formula  symmetry  case  method  remark  result
Ca2CuZn2P3  P63/mmc  -  r2SCAN meta-GGA  -  formation energy -0.91 eV/atom
Ru<sub>4</sub>Co<sub>2</sub>V<sub>2</sub>Ta<sub>3</sub>TiCaSb<sub>7</sub>  P1, No. 1  -  r2SCAN meta-GGA  -  largest atomic moment 1.14 μB; magnetisation 0.00 T
Ni<sub>2</sub>Y<sub>2</sub>O<sub>7</sub>  Fd-3m, No. 227  -  r2SCAN meta-GGA  -  density 5.73 g/cm³; cohesive energy 5.68 eV/atom
Co7ZnB4  Cmmm  (001) surface  r2SCAN meta-GGA  -  surface energy 2.04 J/m2
V<sub>4</sub>Ta<sub>2</sub>O<sub>9</sub>  P-1, No. 2  -  r2SCAN+U  -  shear modulus 72 GPa; Young's modulus 185 GPa
WC-type VN  -  (11-21) face  r2SCAN meta-GGA  -  surface energy 3.63 J/m2
Sn<sub>3</sub>Bi<sub>3</sub>LaSe<sub>3</sub>S<sub>9</sub>  R3c, No. 161  -  r2SCAN meta-GGA  -  density 5.41 g/cm³; energy above competing phases 66 meV/atom; cohesive energy 3.56 eV/atom
InSb<sub>2</sub>Se<sub>4</sub>Cl  C2/m, No. 12  -  r2SCAN+rVV10  -  magnetic moment 0.00 μB/atom
stannite ZnAg<sub>2</sub>GeS<sub>4</sub>  -  temperature: 900, bands: hse06, carriers: holes, doping: 19  strained cells' levels (r2SCAN, without spin-orbit coupling)  -  holes' deformation potential 2.7 eV
CsHg2F6  Fm-3m  -  r2SCAN meta-GGA  -  formation energy -1.79 eV/atom
SnCd<sub>3</sub>Na<sub>2</sub>O<sub>6</sub>  P3<sub>1</sub>12, No. 151  -  HSE06 hybrid DFT  -  computed band gap 2.26 eV
Ir2Si  Fm-3m  -  DFT-LDA  -  bulk modulus 290 GPa
Mo<sub>6</sub>AgKS<sub>6</sub>  P-6, No. 174  (12-30) face  r2SCAN meta-GGA  perhaps lowered by a distortion  surface energy 0.25 J/m2
Ni<sub>3</sub>Sb  Pmmn, No. 59  -  r2SCAN, Reuss's bound at 300 K  -  Reuss bulk modulus at 300 K by r2SCAN 174.7 GPa
RePb<sub>2</sub>NaO<sub>6</sub>  Pa-3, No. 205  -  Meep, on r2SCAN with the gap of HSE06  -  wire grid's extinction ratio at 193 nm 23.4 dB; wire grid's transmittance at 193 nm 31 %
fluorite-type Al<sub>2</sub>Cu  Fm-3m, No. 225  spin-orbit: if heavy  isotropic Eliashberg theory in r2SCAN  -  superconducting temperature by isotropic Eliashberg theory in r2SCAN, with any correction for spin-orbit coupling 0.0 K
AlPt<sub>2</sub>Sr  R-3m, No. 166  -  DFT (PBEsol)  -  magnetic moment 0.00 μB/atom
TiCaO<sub>3</sub>  R3c, No. 161  -  DD-r2SCANH  -  excess of the least direct gap over the band gap by DD-r2SCANH 0.10 eV
Ta<sub>2</sub>Ti<sub>2</sub>Sr<sub>3</sub>KO<sub>12</sub>  P-4m2, No. 115  -  r2SCAN meta-GGA  -  volume 12.5 Å³/atom
Ti<sub>3</sub>O<sub>4</sub>  C2/m, No. 12  -  r2SCAN+U  -  computed Kane energy of the transition across the least direct gap 0.01 eV; computed height of the onset of absorption above the band gap 0.48 eV; birefringence at 589 nm 0.286; refractive index at 589 nm 2.39
NbZr<sub>2</sub>LuO<sub>8</sub>  C2, No. 5  -  r2SCAN meta-GGA  -  bulk modulus 161 GPa
GaCu<sub>3</sub>S<sub>4</sub>  P222<sub>1</sub>, No. 17  (0 2 1) face  r2SCAN meta-GGA  -  surface energy 0.57 J/m2
Ga<sub>3</sub>LaBaO<sub>7</sub>  Cmm2, No. 35  (0 2 1) face  r2SCAN meta-GGA  may be polar  surface energy 1.15 J/m2
RaGe<sub>2</sub>Te<sub>5</sub>  Fd-3m, No. 227  -  r2SCAN+rVV10  -  magnetic moment 0.00 μB/atom